First-principles data

Crystal  System  Method  Remark  Result
a Si vacancy near the interface of SiO2 on 4H-SiC(1-100)  5.6 Å into the 4H-SiC from interface 2, at a site bonded to 4 C  TASK  one site in one model; the defect moves or rebonds away from this site; the same calculation in HSE06 missed its lab check  defect effective U parameter centered on charge state +1 0.85 eV; defect effective U parameter centered on charge state 0 -0.98 eV; defect effective U parameter centered on charge state -1 1.14 eV
O vacancy near the interface of orthorhombic Hf0.5Zr0.5O2(100) on amorphous Al2O3  d = 5.8 Å from interface 2 into the orthorhombic Hf0.5Zr0.5O2 layer, nearest neighbours 2 Hf, 1 Zr  TASK  one site in one model; the same calculation in HSE06 missed its lab check  defect effective U parameter centered on charge state +1 0.45 eV
an N vacancy near the interface of pseudomorphic Al0.5Ga0.5N on GaN(0001)  1.6 Å into the GaN from interface 1, the Ga face, (0001), of GaN against Al0.5Ga0.5N, at a site bonded to 4 Ga  HISS  one site in one model; the same calculation in HSE06 missed its lab check  defect effective U parameter centered on charge state +2 -0.05 eV; defect effective U parameter centered on charge state +1 2.77 eV; defect effective U parameter centered on charge state 0 0.06 eV
H interstitial (H_i) near the interface, o-HfO2(100) on a-SiO2  6.1 Å into orthorhombic HfO2 from interface 2, bonded to 1 O in charge state +1 and to 2 Hf in charge state -1  HISS  one site in one model; the H stays a proton, with its electrons on the stack's own atoms; its depth differs with its charge; the same calculation in HSE06 missed its lab check  defect effective U parameter centered on charge state 0 -3.48 eV
a Si vacancy near the interface of Al2O3 on Si(001)  8.6 Å into the Si from interface 2, the lower (001) face of Si against Al2O3, at a site bonded to 4 Si  TASK  one site in one model; a nearby site is lower; a lower state of another sort isn't counted; a broken-symmetry spin state; the same calculation in HSE06 missed its lab check  defect effective U parameter centered on charge state +1 0.50 eV
near-interface oxygen vacancy in a-La2O3/a-SiO2  distance to interface 1 = 3.1 Å, in a-La2O3, La coordination number 4  DFT-HSE06  one site in one model; not converged with the cell's size; a charge may be bound only by the small cell; this method missed its lab check  defect effective U parameter centered on charge state -1 0.39 eV
Ga substituting for Si near the Si3N4/GaN interfaces on both polar faces  a-Si3N4/GaN(0001) Ga-face, interface 1, 4.0 Å into the a-Si3N4, site bonded to 4 N  DFT-HSE06  one site in one model; its rebonding leaves an atom further out short of a bond; involves a charge at which the stack's own anions bond to each other; this method missed its lab check  defect effective U parameter centered on charge state 0 -0.40 eV
interstitial H near the interface of nitrided SiO2 on Si0.75Ge0.25(110) strained to Si  0.5 Å from interface 1 in a-SiO2, bonded to 1 N for q = +1 and to 1 Si for q = -1  TASK  one site in one model; the H stays a proton, with its electrons on the stack's own atoms; the same calculation in HSE06 missed its lab check  defect effective U parameter centered on charge state 0 -0.87 eV
O vacancy defect near the interface of an amorphous SiO2 film with a β-Ga2O3(010) substrate  distance to interface 1 = 5.8 Å, in a-SiO2, Si coordination number 2  DFT-HSE06  one site in one model; includes a wider rearrangement of the stack; not converged with the cell's size; this method missed its lab check  defect effective U parameter centered on charge state +1 -1.37 eV
interstitial H near the interface of SiO2 on relaxed Si0.25Ge0.75(001)  1.2 Å from interface 2 in a-SiO2, bonded to 1 Ge for q = +1 and to 1 Si for q = -1  TASK  one site in one model; its rebonding leaves an atom further out short of a bond; its depth differs with its charge; the same calculation in HSE06 missed its lab check  defect effective U parameter centered on charge state 0 0.05 eV
interstitial H near the interface of SiO2 on Si(111)  0.8 Å into the amorphous SiO2 from interface 2, bonded to 1 O at charge +1, bonded to 1 Si at charge -1  HISS  one site in one model; its rebonding leaves an atom further out short of a bond; the same calculation in HSE06 missed its lab check  defect effective U parameter centered on charge state 0 0.14 eV
interstitial hydrogen close to the interface between pseudomorphic In0.5Ga0.5P and GaAs(001)  5.3 Å into In0.5Ga0.5P from interface 1, charge +1 configuration bonded to 1 P, charge -1 configuration bonded to 1 Ga  DFT-r2SCAN  one site in one model; its depth differs with its charge; the same calculation in HSE06 missed its lab check  defect effective U parameter centered on charge state 0 -0.59 eV
vacant In site near the boundary between Al2O3 and In0.5Ga0.5As(110)  interface 2 (lower In0.5Ga0.5As (110) vs Al2O3), 2.6 Å into In0.5Ga0.5As, site with 4 As bonds  HISS  one site in one model; includes a wider rearrangement of the stack; the carrier is trapped on other atoms nearby; the defect moves or rebonds away from this site; not converged with the cell's size; a charge may be bound only by the small cell; an unsure charge correction; the same calculation in HSE06 missed its lab check  defect effective U parameter centered on charge state -2 -0.53 eV
nitrogen substituting for oxygen near the interface of amorphous Al2O3 on amorphous InGa3Zn2O8  z = 0.2 Å into a-InGa3Zn2O8 (z = 0 at interface 1), bonding neighbors: 1 Al, 1 Ga, 1 Zn  DFT-r2SCAN  one site in one model; includes a wider rearrangement of the stack; not converged with the cell's size; the same calculation in HSE06 missed its lab check  defect effective U parameter centered on charge state +1 -0.56 eV
vacant O site near the amorphous SiO2/monolayer MoS2 interface  distance to interface 2 = 3.5 Å, in a-SiO2, Si coordination number 2  r2SCAN+rVV10  one site in one model; includes a wider rearrangement of the stack; not converged with the cell's size; the same calculation in HSE06 missed its lab check  defect effective U parameter centered on charge state +1 -0.67 eV
N dopant at the O site of amorphous In-Zn-O with cation ratio In:Zn = 1:5  at an O position whose bonds measured 2.08 and 2.08 Å to Zn and 2.20 and 2.31 Å to In before the defect was created  DFT-r2SCAN  a learned potential made the glass; not checked against measurements, and a related check on crystals missed; a single hole may be bound too weakly; one site in one model; includes a lasting rearrangement of the glass  effective electron–electron correlation energy U 0.01 eV